First-principles data

At the r2SCAN on PBEsol geometries level, 1/2⟨111⟩ edge dislocation with an B interstitial in Mo (Im-3m, cubic) (dislocation with b = 1/2⟨111⟩ lying along ⟨112⟩ in the (110) slip plane, defect–image distance 7.7 Å along the line) (remark: this method missed its lab check in other metals) shows a binding energy to the dislocation (positive if they attract) of 2.44 eV.

At the HSE06 on r2SCAN geometries level, interstitial Ni at the 30° Shockley partial in Si (Fd-3m) (Burgers vector 1/6⟨112⟩, line along ⟨110⟩, glide plane (111), core structure: glide set, with its core atoms paired along the line, one defect per 15.4 Å of line) (remark: the same calculation in r2SCAN missed its lab check) shows a binding energy to the dislocation (positive if they attract, Fermi level 0.16 eV above the valence band) of 0.61 eV and a binding energy to the dislocation (positive if they attract, Fermi level 1.11 eV above the valence band) of 0.61 eV.

At the r2SCAN level, the Si vacancy at the Si core of the Frank partial of vacancy type in SiC (P63mc) (4H polytype, Burgers vector 1/4[0001], line along ⟨11-20⟩, fault plane (0001), lowest core structure found, one defect per 12.3 Å of line) (remark: this method missed its lab check in Si; a neighbour fills the vacancy at the core or in the bulk) shows a binding energy to the dislocation (positive if they attract, Fermi level 0.57 eV above the valence band) of 3.50 eV and a binding energy to the dislocation (positive if they attract, Fermi level 1.74 eV above the valence band) of 3.62 eV.

According to r2SCAN, magnesium interstitial at an a-type edge dislocation threading along [0001] in GaN (P63mc, hexagonal) (Burgers vector 1/3⟨11-20⟩, line along [0001], glide plane (1-100), core structure: 5/7 ring, one defect per 10.4 Å of line) (remark: this method missed its lab check in Si; the core shifts or is rebuilt, so it depends on the defects' spacing) has a binding energy to the dislocation (positive if they attract, Fermi level 51% of the way up the gap, charge 0 at the core and +2 in the bulk) of 4.42 eV and a binding energy to the dislocation (positive if they attract, charge +2) of 3.52 eV.

According to HSE06 on r2SCAN geometries, interstitial Zn at the As core of the 90° Shockley partial in GaAs (F-43m) (Burgers vector 1/6⟨112⟩, line along ⟨110⟩, glide plane (111), core structure: glide set, with the double-period reconstruction, one defect per 16.0 Å of line) (remark: the same calculation in r2SCAN missed its lab check in Si; the core shifts or is rebuilt, so it depends on the defects' spacing) has a binding energy to the dislocation (positive if they attract, charge 0) of 1.61 eV.

At the PBEsol level, Pd on W's site at the 1/2⟨111⟩ edge dislocation in W (Im-3m) (Burgers vector 1/2⟨111⟩, line along ⟨112⟩, glide plane (110), one defect per 7.7 Å of line) (remark: the same calculation in r2SCAN missed its lab check) shows a binding energy to the dislocation (positive if they attract) of 1.30 eV.

According to r2SCAN on RPBE geometries, interstitial C at the basal ⟨a⟩ edge dislocation in Co (P63/mmc) (Burgers vector 1/3⟨11-20⟩, line along ⟨1-100⟩, glide plane (0001), one defect per 8.7 Å of line) (remark: this method missed its lab check in other metals; this method wrongly puts fcc cobalt below hcp) has a binding energy to the dislocation (positive if they attract) of 0.22 eV.

At the PBEsol level, 1/2⟨110⟩ edge dislocation with an F interstitial in Cu (Fm-3m, cubic) (dislocation with b = 1/2⟨110⟩ lying along ⟨112⟩ in the (111) slip plane, defect–image distance 8.7 Å along the line) (remark: the same calculation in r2SCAN missed its lab check) shows a binding energy to the dislocation (positive if they attract) of 1.12 eV.

At the RPBE on PBEsol geometries level, N interstitial at the 60° 1/2⟨110⟩ dislocation in Rh (Fm-3m, cubic) (dislocation with b = 1/2⟨110⟩ lying along ⟨110⟩ in the (111) slip plane, defect–image distance 8.0 Å along the line) (remark: the same calculation in r2SCAN missed its lab check in other metals) shows a binding energy to the dislocation (positive if they attract) of 1.03 eV.

At the r2SCAN level, Cl_i at the 30° Shockley partial in Ge (Fd-3m, cubic) (Burgers vector 1/6⟨112⟩, line along ⟨110⟩, glide plane (111), core structure: glide set, with its core atoms paired along the line, one defect per 16.1 Å of line) (remark: this method missed its lab check in Si) shows a binding energy to the dislocation (positive if they attract, Fermi level at mid-gap, charge -1 at the core and +1 in the bulk) of 2.27 eV.

According to r2SCAN on PBEsol geometries, Zn solute substituting for Ir at the edge dislocation with Burgers vector 1/2⟨110⟩ in Ir (Fm-3m, cubic) (dislocation with b = 1/2⟨110⟩ lying along ⟨112⟩ in the (111) slip plane, defect–image distance 9.4 Å along the line) (remark: this method missed its lab check in other metals) has a binding energy to the dislocation (positive if they attract) of 0.60 eV.

According to PBEsol, substitutional Cu on the Ta site at the 1/2⟨111⟩ screw dislocation in Ta (Im-3m, cubic) (dislocation with b = 1/2⟨111⟩ lying along ⟨111⟩, defect–image distance 8.5 Å along the line) (remark: the same calculation in r2SCAN missed its lab check) has a binding energy to the dislocation (positive if they attract) of 0.25 eV.